r²SCAN+rVV10 gives ZrPtSe$_{3}$Te (P3m1, trigonal) an energy of formation of -0.99 eV per atom.
HSE06 predicts that AgGaSeTe (Cc) has a shortest distance from Ga to its first shell of neighbours of 2.442 Å and a longest distance from Ga to its first shell of neighbours of 2.630 Å.